Computed values

r²SCAN+rVV10 and r²SCAN run on Ag2InGaTe2Se2 (C2) (remark: signs depend on the cell's orientation) finished: piezoelectric coefficient d34 = 12.4 pC/N, piezoelectric coefficient d36 = 0.2 pC/N
DFT-r2SCAN run on MgCO3 (magnesium carbonate) (#150) (remark: signs depend on the cell's orientation) finished: piezoelectric coefficient d11 = 0.5 pC/N, piezoelectric coefficient d14 = -0.2 pC/N
r²SCAN+rVV10 and r²SCAN run on BeCdTe2 (#122) (remark: signs depend on the cell's orientation) finished: piezoelectric coefficient d14 = 1.4 pC/N, piezoelectric coefficient d36 = -0.7 pC/N
r²SCAN+U and HSE06 run on TiFeBi2O6 (#1) (remark: signs depend on the cell's orientation) finished: piezoelectric coefficient d31 = 4.7 pC/N, piezoelectric coefficient d32 = 7.4 pC/N, piezoelectric coefficient d33 = 20.9 pC/N, piezoelectric coefficient d34 = -14.4 pC/N, piezoelectric coefficient d35 = 5.1 pC/N, piezoelectric coefficient d36 = -1.7 pC/N
DFT-r2SCAN run on Zn3TeS2 (#9) (remark: signs depend on the cell's orientation) finished: piezoelectric coefficient d11 = 0.0 pC/N, piezoelectric coefficient d12 = -0.1 pC/N, piezoelectric coefficient d13 = -0.1 pC/N, piezoelectric coefficient d15 = 0.1 pC/N, piezoelectric coefficient d24 = 0.4 pC/N, piezoelectric coefficient d26 = -0.3 pC/N
DFT-r2SCAN run on ordered Mg0.25Zn0.75O (#31) (remark: signs depend on the cell's orientation) finished: piezoelectric coefficient d15 = 11.5 pC/N, piezoelectric coefficient d24 = 11.5 pC/N, piezoelectric coefficient d31 = 6.2 pC/N, piezoelectric coefficient d32 = 6.2 pC/N, piezoelectric coefficient d33 = -13.1 pC/N
DFT-r2SCAN run on Ag3AsO4 (R3c) (remark: signs depend on the cell's orientation) finished: piezoelectric coefficient d15 = -8.8 pC/N, piezoelectric coefficient d22 = -12.5 pC/N, piezoelectric coefficient d31 = -3.8 pC/N, piezoelectric coefficient d33 = 7.7 pC/N
r²SCAN+rVV10 and r²SCAN run on SnCdAsP (#9) (remark: signs depend on the cell's orientation) finished: piezoelectric coefficient d31 = 0.3 pC/N, piezoelectric coefficient d32 = -0.2 pC/N, piezoelectric coefficient d33 = 0.0 pC/N, piezoelectric coefficient d35 = 0.1 pC/N
DFT-r2SCAN run on Al6Sr4O12Te (#217) (remark: signs depend on the cell's orientation) finished: piezoelectric coefficient d14 = 4.9 pC/N
r²SCAN+U and HSE06 run on huntite-type gadolinium iron borate (remark: signs depend on the cell's orientation) finished: piezoelectric coefficient d11 = 9.7 pC/N, piezoelectric coefficient d14 = -18.0 pC/N
DFT-r2SCAN run on irarsite (IrAsS) (#198) (remark: signs depend on the cell's orientation) finished: piezoelectric coefficient d14 = -0.8 pC/N
DFT-r2SCAN run on Ga4Ca3O9 (#35) (remark: signs depend on the cell's orientation) finished: piezoelectric coefficient d15 = -3.0 pC/N, piezoelectric coefficient d24 = -8.6 pC/N, piezoelectric coefficient d31 = -1.4 pC/N, piezoelectric coefficient d32 = -0.7 pC/N, piezoelectric coefficient d33 = 0.6 pC/N
DFT-r2SCAN run on HgAg2SiSeS3 (#8) (remark: signs depend on the cell's orientation) finished: piezoelectric coefficient d31 = 1.9 pC/N, piezoelectric coefficient d32 = -1.0 pC/N, piezoelectric coefficient d33 = -0.1 pC/N, piezoelectric coefficient d35 = 1.5 pC/N
DFT-r2SCAN run on La2TeO6 (lanthanum orthotellurate) (#19) (remark: signs depend on the cell's orientation) finished: piezoelectric coefficient d14 = 1.4 pC/N, piezoelectric coefficient d25 = 6.4 pC/N, piezoelectric coefficient d36 = 1.1 pC/N
r²SCAN+U and HSE06 run on ZnV3O8 (Iba2) (remark: signs depend on the cell's orientation) finished: piezoelectric coefficient d15 = 1.9 pC/N, piezoelectric coefficient d24 = -1.9 pC/N, piezoelectric coefficient d31 = 0.3 pC/N, piezoelectric coefficient d32 = -2.6 pC/N, piezoelectric coefficient d33 = 1.7 pC/N
r²SCAN+rVV10 and r²SCAN run on Cd3Te2Se (#9) (remark: signs depend on the cell's orientation) finished: piezoelectric coefficient d11 = 2.6 pC/N, piezoelectric coefficient d12 = -2.6 pC/N, piezoelectric coefficient d13 = -0.1 pC/N, piezoelectric coefficient d15 = 3.4 pC/N, piezoelectric coefficient d24 = 4.2 pC/N, piezoelectric coefficient d26 = -5.0 pC/N